amorphous InGaZnO_x (In/Ga/Zn molar ratio 3/1/1), O atom (neighbours Zn at 2.10 Å (which has 4 O), In at 2.11 Å (6 O), In at 2.11 Å (5 O); 2.42 Å from the defect) at interstitial H (charge 0; as H on metal; nearest metals Zn at 1.7 Å, Zn at 2.0 Å, In at 2.9 Å, In at 3.0 Å and In at 3.2 Å) | r²SCAN (remark: a learned potential made the glass; the structure isn't a minimum in HSE06; this form is never the stable one in HSE06) | Fermi contact coupling A_iso of ¹⁷O -36.3 MHz | principal value of A(¹⁷O) with the smallest magnitude -11.4 MHz | ¹⁷O hyperfine coupling Ayy (intermediate-magnitude principal value) -11.6 MHz | ¹⁷O hyperfine tensor eigenvalue of greatest magnitude -85.7 MHz
amorphous InGaZnO4 (cooled at 270 K/ps), Ga atom (bonded to 4 O at 1.82 to 1.89 Å) (the highest in coupling of 3 such), defect-free, quenched sample 6 | r2SCAN with semicore states (remark: such values missed their lab check; a learned potential made the glass) | C_Q (e²qQ/h) of ⁷¹Ga 34.1 MHz
4H-SiC, P at the C position paired with the C self-interstitial (P_C–C_i), 4H polytype, charge +1, on the C site with 4 Si at 1.89 Å, atom: P with 1 C at 1.87 Å and 4 Si at 2.14 to 2.28 Å, part of the defect | HSE06 ΔSCF on r2SCAN geometries (remark: such values missed their lab check, which had only other elements) | P 2p core-level shift with respect to P_Si in the +1 charge state -2.33 eV
the gas-phase dissociative ionization e⁻ + V(OH)4 → V(OH)3⁺ + OH + 2 e⁻ | CCSD(T)//ωB97X-D3(BJ) (remark: not checked against measurements; some of this molecule's thresholds have a large triples correction) | reaction threshold energy from thermochemistry at 0 K 11.52 eV
reaction in which aqueous acid, as H3O⁺, hydrolyzes the Ti–N bond of a Ti(OH)3-NHTi(OH)3 cluster mimicking an oxidized titanium nitride surface, 3 further explicit waters, etchant at 1 mol/L, hydrolysis | LC-ωPBE-D3(BJ)/SMD//B3LYP-D4 (remark: this method missed its lab check; the change with temperature is unreliable; the metal has fewer neighbors than in many solids, so may react far more easily than its film; the metal may hold too few waters; ωB97M-V's barriers on metals are below measured ones; forms with a further bridge, which can be much lower, were left out) | base-10 logarithm of the per-bond Eyring rate in s⁻¹ at 80 °C and an etchant concentration of 1 mol L⁻¹ 9.2 | base-10 logarithm of the per-bond Eyring rate in s⁻¹ at 160 °C and an etchant concentration of 1 mol L⁻¹ 10.2
gas-phase reaction e + GaBr → Ga⁺ + Br + 2e | r2SCAN-D4//ωB97X-D3(BJ) (remark: not checked against measurements) | reaction threshold energy from thermochemistry at 0 K 10.41 eV
NiAl (space group Pm-3m), cleavage on the (211) plane, with a stepped cut in a cell of 4.95 × 8.09 Å | RPBE on rescaled r2SCAN geometries (remark: not checked against measurements) | relaxed W_sep (two-surface total, lowest-energy r2SCAN geometry found) 3.36 J/m2
amorphous InGaZnO_x (In/Ga/Zn molar ratio 3/1/2), O atom (neighbours Ga at 1.90 Å (which has 4 O), Zn at 1.96 Å (3 O), Zn at 2.08 Å (4 O), In at 2.26 Å (5 O); 2.98 Å from the defect) at an O vacancy (charge +2; the missing O was bonded to 1 In and 2 Zn; nearest metals Zn at 2.2 Å, In at 2.6 Å, Zn at 2.9 Å, Zn at 3.2 Å and In at 3.2 Å), 1 eV broadening, energy scale calibrated to ZnO's measured peak | r2SCAN with a full core hole (remark: such values missed their lab check; a learned potential made the glass) | O K-edge absorption onset at a cross section of 0.25 Mb 532.55 eV | centroid energy of the O K-edge absorption spectrum between 528 and 548 eV 538.25 eV | E_peak (O K-edge XAS, peak 1 of 2) 534.0 eV | photon energy of O K-edge absorption peak 2 of 2 537.1 eV
h-BN (space group P63/mmc), interstitial Cl | DD-RSH-CAM (remark: a lower state may be missing; this method missed its lab check on levels) | spectral width of the emission at room temperature (e⁻ capture, initial q = 0) 0.82 eV
HCOOH adsorbed on Ru(0001) precovered with 5.9 CO per nm², 1.02 nm² cell | optB88-vdW//rev-vdW-DF2 (remark: the same calculation in rev-vdW-DF2 missed its lab check on clean surfaces) | adsorption energy E_ads (negative = bound) -0.94 eV | ΔE_ads relative to the clean surface (positive = weaker adsorption) -0.08 eV
borophosphosilicate glass with three B and two P to 14 Si (modelled as Si28B6P4O75), reaction Si-O + H2O → Si-OH + H-O of one molecule with one Si-O bond, at one 1.62 Å bond picked as typical, with the attacked Si bonded to 4 O, and the leaving O to 2 Si at an angle of 143° to the bond, with the molecule beside it, before it reacts | r2SCAN+rVV10 (remark: the glass is a bond-switching model) | Bader effective charge of the Si being attacked 3.27 e | net Bader charge on the departing O -1.63 e | Bader charge q of the O from the incoming molecule -1.25 e | Bader charge on the transferred H atom 0.63 e
antipolar o-ZrO2 (Pbca) with 3.12% of cation sites occupied by Ca and 3.12% by Mo, stress-free, one quasi-random Zr30CaMoO64 cell | r²SCAN (remark: not checked against measurements) | shortest pseudocubic lattice parameter 5.047 Å | middle pseudocubic lattice parameter 5.103 Å | longest pseudocubic lattice constant 5.269 Å
the reaction CN* → C* + N* on Ir(111) precovered with 7.8 CH per nm², 1.03 nm² cell | rev-vdW-DF2 (remark: the barrier may be too high, as the path starts above the reactants' lowest state) | carbon-nitrogen distance in the activated complex (bond being broken) 1.92 Å | magnitude of the imaginary frequency at the transition state in the rigid-slab approximation 534 cm^-1 | q_ads(TS), net Bader charge -0.91 e | zero-point vibrational energy correction to the forward reaction barrier -0.07 eV
gas-phase DI channel e⁻ + SiFI3 → 2e⁻ + SiFI2⁺ + I | CCSD(T)//ωB97X-D3(BJ) (remark: not checked against measurements) | reaction threshold energy from thermochemistry at 0 K 10.45 eV
R-stacked bilayer of trigonal prismatic MoS2 with the top-layer anions directly above the bottom-layer metal atoms, under a vertical pressure of 1 GPa, sites lettered from the bottom, anions in capitals | r2SCAN+rVV10 (remark: not checked against measurements) | theoretical band-gap energy 1.20 eV
adsorbed BCl3 on a bare α-MoO3 (010) surface, coverage 0.77 per nm², intact | r2SCAN+rVV10 | adsorbate net charge from Bader analysis 0.03 e | vacuum level shift ΔE_vac due to adsorption -0.03 eV
a bilayer of WSSe (S-W-Se from the bottom) on WSe2 sliding from AbA BcB to AbA CaC stacking, sites lettered from the bottom, anions in capitals, strained to a common lattice | r2SCAN+rVV10 (remark: not checked against measurements) | lattice parameter a 3.268 Å | biaxial lattice strain on WSe2 -1.06 % | biaxial strain of the WSSe (S-W-Se from the bottom) layer 0.97 % | magnitude of the electrostatic potential step across a lone WSSe layer on this lattice 0.706 V | change in the electrostatic potential rise from the vacuum below to the vacuum above 112.7 mV | switchable out-of-plane polarization P_2D (half the absolute change in dipole per area) 0.499 pC/m
YCl2 + H⁻ channel of DEA to gaseous YHCl2 | PBE0-D3(BJ)//ωB97X-D3(BJ) (remark: not checked against measurements) | reaction threshold energy from thermochemistry at 0 K 2.28 eV
a-In-Zn-O (In:Zn = 1:1) containing an H_i defect, 162-atom sample no. 1 | DD-PBE0 (remark: a learned potential made the glass; the activation energy is too high, to judge by measurements) | percolation barrier for migration, referenced to the deepest site, charge +1 1.20 eV
W(110) (clean surface), reaction [CH3S]* + Hf(NMe2)4 → NMe2* + [CH3S]Hf(NMe2)3 (Hf(NMe2)4 = tetrakis(dimethylamido)hafnium) at a full inhibitor layer of methanethiol (bound by MeSH → CH3S* + ½ H2; 8.1 per nm²), 1.48 nm² cell | optB88-vdW//r2SCAN+rVV10 (remark: not checked against measurements; from a constrained structure, not a true saddle) | ETS relative to the separated reactants 4.29 eV | ΔE‡ (from the adsorbed state) 5.23 eV
gaseous SnCl3(StBu), name: (tert-butanethiolato)trichlorotin | r2SCAN-D4//ωB97X-D3(BJ) (remark: not checked against measurements) | ionization energy without geometry relaxation 9.31 eV | adiabatic ionization energy 8.91 eV | vertical electron affinity EA_v 0.92 eV | electron affinity E(optimized neutral) − E(optimized anion) 2.17 eV | E(neutral) − E(anion) at the anion's equilibrium geometry 3.27 eV
reaction HF* → F* + H* on Si-terminated tetragonal MoSi2(112) precovered with 14.5 F per nm², 1.24 nm² cell | rev-vdW-DF2 (remark: not checked against measurements; the surface itself rearranges; an adsorbed state may be short-lived; the layer has a lower arrangement that the search missed; may include a further rebuilding of the surface) | surface reaction energy ΔE, each adsorbate in its own cell -1.00 eV
Mo(110) (clean surface), reaction SiMe2(NMe2)2 → C6H17N2Si* + H* (by C-H scission; SiMe2(NMe2)2 = bis(dimethylamino)dimethylsilane), 1.12 nm² cell | optB88-vdW//r2SCAN+rVV10 (remark: r2SCAN+rVV10 missed its lab check on barriers) | ETS relative to the separated reactants -1.23 eV
monoclinic HfO2, La at the Hf position paired with interstitial H (La_Hf–H_i), net spin 0 μB at charge 0 and 1 μB at charge -1 | DD-r2SCAN (remark: one charge is never the lowest (negative U)) | configuration-coordinate difference ΔQ between the q = 0 and q = -1 equilibrium geometries 2.43 amu^½ Å | maximum atomic displacement between charge states 0 and -1 0.18 Å
O vacancy near the interface of Hf0.5Zr0.5O2 on SiO2 on Si(001), 1.8 Å into the amorphous Hf0.5Zr0.5O2 from interface 3, the second interface of SiO2 with Hf0.5Zr0.5O2, at a site bonded to 1 Hf + 1 Si | TASK (remark: one site in one model; one charge is only metastable; not converged with the cell's size; the same calculation in HSE06 missed its lab check) | Et − Ev (+1/0), Si -2.32 eV
H-passivated Si(111) (one H per top Si atom) in which 5.2 H/nm² have been swapped for F, reaction H(surface) + 1/2 F2(g) → F(surface) + 1/2 H2(g), 1.15 nm² cell | HSE06//r2SCAN+rVV10 (remark: r2SCAN+rVV10 missed its lab check on metals) | mean energy change of the reaction on going from zero to this coverage -3.70 eV
Ti2AlC (space group P63/mmc), O trapped at a vacancy of Al, O next to 3 Ti, including the vacancy's formation, O taken from O2 gas, removed Al referred to the pure element | PBEsol on rescaled r2SCAN geometries (remark: not checked against measurements) | heat of solution without zero-point correction -1.38 eV | solution energy including r2SCAN zero-point energy -1.35 eV
orthorhombic rhodium silicide (RhSi) (space group No. 62), interstitial H (H_i) diffusion, no tunneling, in the slowest direction, nearly isotropic | RPBE + harmonic transition-state theory on rescaled r2SCAN geometries and vibrations (remark: not checked against measurements) | log10 of the diffusion coefficient in m²/s at 100 °C -12.4 | log10 of the diffusion coefficient in m²/s at 400 °C -9.5 | log10 of the diffusion coefficient in m²/s at 800 °C -8.3 | diffusion Ea (local Arrhenius slope, 400 °C) 0.45 eV | log₁₀ of the diffusivity prefactor in m²/s at 400 °C -6.1
SiBrCH3* → CH3* + SiBr* on Si-terminated tetragonal WSi2(112) | RPBE//rev-vdW-DF2 (remark: a much lower path may exist) | transition-state energy relative to the adsorbed reactant 1.39 eV
Sr-site-substituted SrTiO3 in the perovskite structure (5 Ca per 8 f.u.), one quasi-random cell, stress-free, space group Pm | r2SCAN+rVV10 (remark: not checked against measurements) | oxygen character of the valence-band-edge states 0.96 | proportion of the conduction band edge derived from titanium states 0.94
amorphous InGaZnO_x (In/Ga/Zn molar ratio 1/3/6), O atom (neighbours Ga at 1.92 Å (which has 4 O), Zn at 1.99 Å (4 O), Zn at 2.01 Å (4 O), Zn at 2.07 Å (4 O); 2.55 Å from the defect) at an O vacancy (charge +2; the missing O was bonded to 4 Zn; nearest metals Zn at 2.2 Å, Zn at 2.3 Å, Zn at 2.5 Å, Zn at 2.6 Å and Zn at 2.7 Å) | r2SCAN ΔSCF (remark: not checked against measurements; a learned potential made the glass; without the cell's charged background, about 0.2 eV higher per unit of positive charge) | O 1s core-level shift (CLS) from the mean O binding energy in the pristine film 0.62 eV
removal of one iodine atom from an isolated SiFBrI molecule to leave SiFBr | CCSD(T)//ωB97X-D3(BJ) (remark: not checked against measurements) | BDE(0 K) 1.23 eV